Simulation summary

[harmonic transition-state theory on rev-vdW-DF2] surface reaction Co(CH3N(CH3)CH2CHN(CH3)CH3)Cl2(ads) → CoCl2(ads) + CH3N(CH3)CH2CHN(CH3)CH3(ads) on Si-terminated CoSi2(111) (remark: this method missed its lab check on barriers; the barrier may be far too high, as the path may not begin at the reactant's lowest pose; no saddle was found on the path): lg(k_rev/s⁻¹) at 300 °C, site-normalised, unit coverages = 3.9
[ωB97M(2)//PBE0-D3(BJ)] gas-phase reaction P(OiPr)3 → PH(OiPr)2 + Me2CO (remark: not checked against measurements): molar enthalpy of reaction, Δ_rH_m, at 298 K = 124.6 kJ mol⁻¹
[HSE06] zinc-blende Ge0.5Si0.5 (space group F-43m), Sc-for-Ge substitution, μi = μi(pure element) for every species (remark: a hybrid suits this metal reservoir poorly; not checked against measurements): energy of defect formation with the Fermi level at the gap centre = 2.09 eV, energetically most favorable charge state, Fermi level halfway between VBM and CBM = -1 e, formation energy in the 0 charge state with the Fermi level at the valence band maximum = 2.29 eV, formation energy in the -1 charge state with the Fermi level at the valence band maximum = 2.63 eV
[ωB97M-V//ωB97X-D3(BJ)] dissociative electron ionisation of an isolated MoCl(CO)3 molecule into Mo(CO)3⁺, atomic chlorine and 2 outgoing electrons (remark: not checked against measurements): thermodynamic threshold energy at 0 K = 11.49 eV
[r²SCAN] Pca2₁ Hf0.5Zr0.5O2 with 3.12% Sr on cation sites, compensated by vacancies on 1.56% of O sites, zero stress, single Zr16Hf15SrO63 SQS, homogeneous polarization switching via the tetragonal phase (remark: not checked against measurements): relative energy of the reversed state (initial state = 0, dopants not redistributed) = 27.8 meV per formula unit, Psp (half the switching charge along c) = 46.8 μC/cm²
[HSE06] wurtzite aluminum nitride, interstitial N, most stable configuration of each charge state (remark: not checked against measurements): formation energy relative to the unstrained crystal at -1.5% hydrostatic volume strain, defect charge 0 = 220 meV, formation energy relative to the unstrained crystal at +1.5% hydrostatic volume strain, defect charge 0 = -214 meV, ΔE_form (-2% biaxial strain, (001) plane, q = 0) = 312 meV, ΔE_form (+2% biaxial strain, (001) plane, q = 0) = -535 meV, formation energy at -1% strain under [100] uniaxial stress relative to the unstrained crystal, charge state 0, energetically most favourable orientation = 34 meV, formation energy at +1% strain under [100] uniaxial stress relative to the unstrained crystal, charge state 0, energetically most favourable orientation = -123 meV
[PBEsol + Landauer transport] fcc-Ir(001)/O/fcc-Ir(001) with an interfacial O areal density of 15.2 nm⁻², bottom-up layer sequence, 0° between close-packed rows (remark: the same calculation in r2SCAN missed its lab check on sharp joins of pure metals; an idealized interface; a lower structure may exist): specific resistance (resistance × area) = 0.861 fΩ m², mean reflection coefficient for electrons = 63.7 %, Landauer conductance per unit area = 0.7401 ×10¹⁵ S/m²
[LAK on r²SCAN geometries] amorphous In-Ga-Zn oxide (In:Ga:Zn = 1:2:1), O atom (bonded to 1 In, 1 Ga and 2 Zn at 1.94 to 2.35 Å), defect-free, quenched sample 1 (remark: such values missed their lab check; a learned potential made the glass): ¹⁷O quadrupole coupling constant (C_Q) = -2.36 MHz
[r²SCAN+rVV10] clean molybdenum (110) surface, full inhibitor layer of HCOOH (bound by HCOOH → CHO2* + ½ H2), 1.54 nm² supercell, coverage of 7.2 molecules/nm² (remark: this method missed its lab check on layers' densities and losses; the full layer is bonded otherwise than a lone molecule): mean energy of reaction per molecule = -2.25 eV, ΔE_rxn for re-adsorbing the most weakly bound molecule = -2.25 eV
[ωB97M-V//ωB97X-D3(BJ)] gas-phase dissociation GeCl2(py)⁺ → GeCl(py)⁺ + Cl, py: pyridine (remark: not checked against measurements): ΔE_diss(0 K) = 1.79 eV
[a collision-limit estimate on r²SCAN-D4//PBE0-D3(BJ)] gas-phase reaction Ge(NH2)(NMe2)3 → Ge(NH2)(NMe2)2 + NMe2 (remark: not checked against measurements): log10 of an upper bound on the high-pressure rate constant in s⁻¹ at 200 °C = -8.2, log10 of an upper bound on the high-pressure rate constant in s⁻¹ at 300 °C = -3.2, log10 of an upper bound on the high-pressure rate constant in s⁻¹ at 400 °C = 0.3
[r²SCAN] amorphous In-Ga-Zn oxide (In:Ga:Zn = 10:1:1), O atom (bonded to 3 In; to 3 In and 1 Zn without the defect; 3.49 Å from the defect) at interstitial H (charge -1; as H on metal; nearest metals In at 1.8 Å, In at 1.8 Å, In at 3.2 Å, In at 3.3 Å and In at 3.5 Å) (remark: such values missed their lab check; a learned potential made the glass; usually not the lowest form at this charge; includes a lasting rearrangement of the glass): ¹⁷O quadrupole coupling constant (C_Q) = 2.61 MHz, ηQ = 0.41
[r²SCAN+rVV10] amorphous Si3N4 with 4.3 NH2 and 4.3 NH per nm², reaction N-H* + MoCl5 → N-MoCl4* + HCl at a full inhibitor layer of 1,2,4-triazole (bound by triazole + NH2* → C2H2N3* + NH3; 3.4 per nm²), less one molecule per cell,, 1.16 nm² cell (remark: not checked against measurements; an unconfirmed saddle; its edge-sharing tetrahedra may be unusually reactive; one patch of a glass that a learned potential made; the slab has a lower form): ETS relative to the separated reactants = -0.08 eV, activation energy Ea referenced to the adsorbed state = 1.53 eV, inhibitor-induced shift in transition-state energy (inhibited minus uninhibited surface, each at its best site) = 0.91 eV
[harmonic transition-state theory on r²SCAN+rVV10//rev-vdW-DF2] the reaction Ta(CH2)* → Ta* + CH2* on Al-terminated Al3Ta(110) (remark: the same calculation in rev-vdW-DF2 missed its lab check on barriers; the saddle has no imaginary mode on a rigid slab): decadic logarithm of the forward rate coefficient in s⁻¹ at 200 °C = -4.9, decadic logarithm of the forward rate coefficient in s⁻¹ at 300 °C = -2.0, decadic logarithm of the forward rate coefficient in s⁻¹ at 400 °C = 0.1, lg(k_rev/s⁻¹) at 300 °C, site-normalised, unit coverages = 6.1
[RPBE//rev-vdW-DF2] splitting of RuCl(CO)3* into RuCl(CO)2* and CO* on the RuAl(100) surface with aluminum as the outermost layer (remark: the saddle has no imaginary mode on a rigid slab): reaction barrier measured from the adsorbed reactant = 0.42 eV
[r²SCAN+rVV10] TiN(111), with a full layer of O in the places of the next N, after adsorbing 3.2 F per nm², reaction F(g) → F(surface), periodic surface cell, 0.93 nm² in area (remark: not checked against measurements; a rebuilt layer, which a real surface needn't reach): average reaction energy from zero to this coverage = -5.03 eV
[RPBE] intergranular diffusion of Cd along the Σ9 (221)[1-10] symmetric tilt boundary in fcc Cu (remark: the same calculation in r2SCAN missed its lab check; may depend on the cell's width): minimum activation energy over directions, referenced to bulk diffusion = -0.79 eV, lowest grain-boundary diffusion activation energy relative to bulk, including the segregation energy = -1.17 eV
[r²SCAN + SOC] Sc2Pd (space group Fd-3m), relaxed using the r2SCAN functional (remark: it has a gap, or nearly one, in some functional, so may be no metal): areal ballistic conductance for transport normal to the (001) plane = 0.120 ×10¹⁵ S/m², areal ballistic conductance for transport normal to the (110) plane = 0.118 ×10¹⁵ S/m², areal ballistic conductance for transport normal to the (111) plane = 0.121 ×10¹⁵ S/m²
[PBEsol (partly with r²SCAN force constants) + T-matrix and Boltzmann transport] zinc-blende InP (space group F-43m), Au on In's site, charge -2, no free-carrier scattering, 1e20 defects/cm³ (remark: the same calculation in r2SCAN missed its lab check on dopants that give free carriers): average phonon-defect relaxation rate 1/τ at 0.5 THz, mass mismatch only = 0.034 ns⁻¹, average phonon-defect relaxation rate 1/τ at 1 THz, mass mismatch only = 1.2 ns⁻¹, average phonon-defect relaxation rate 1/τ at 1.5 THz, mass mismatch only = 33 ns⁻¹, average phonon-defect relaxation rate 1/τ at 2 THz, mass mismatch only = 15 ns⁻¹, average phonon-defect relaxation rate 1/τ at 3 THz, mass mismatch only = 2.1 ns⁻¹
[CCSD(T)//ωB97X-D3(BJ)] SH⁻ formation via the gas-phase ion-pair process Nb(SH) + e → SH⁻ + Nb⁺ + e (remark: not checked against measurements; an atom's spin-orbit lowering may be too small): thermodynamic threshold energy at 0 K = 8.08 eV
[CCSD(T)//ωB97X-D3(BJ)] the gas-phase dissociative ionization e⁻ + InO2 → InO⁺ (as loosely held pieces) + O + 2 e⁻ (remark: not checked against measurements; a large triples correction): thermodynamic threshold energy at 0 K = 11.29 eV
[r²SCAN+rVV10] non-crystalline TiO2 with 4.1 surface OH groups per square nanometer, reaction O-[C6H11]* + HfCl4 → O-HfCl3* + [C6H11]Cl at a full inhibitor layer of 3-hexyne (bound by hexyne + H* → C6H11*; 2.7 per nm²), 1.46 nm² of surface per supercell (remark: an unconfirmed saddle; one patch of a glass that a learned potential made): d(C–Cl) of the reacting pair at the TS = 1.76 angstrom, d(Hf–O) of the reacting pair at the TS = 2.13 angstrom, d(C–O) of the reacting pair at the TS = 1.84 angstrom, d(Hf–Cl) of the reacting pair at the TS = 3.70 angstrom
[r²SCAN+rVV10] Y/F co-doped HfO2 (antipolar o-phase, Pbca, 3.12% Y on cation sites, 1.56% F on anion sites), fully relaxed, single Hf31YO63F SQS: cell volume normalised by the number of cation sites = 33.08 Å3
[LDA + Kubo-Greenwood on PBEsol geometries] Rh (rhodium metal) (space group Fm-3m), randomly placed interstitial H atoms, c = 2.9/100 per lattice site, no phonons, direction-averaged (remark: not checked against measurements; the extrapolation to zero broadening is over 20% unsure; unreliable and perhaps mostly an artifact, as the method gives even the perfect crystal a sizable resistivity): residual resistivity ρ0 = 0.85 μΩ-cm, ρ_res/c (c = defect concentration) = 0.29 μΩ cm per % of sites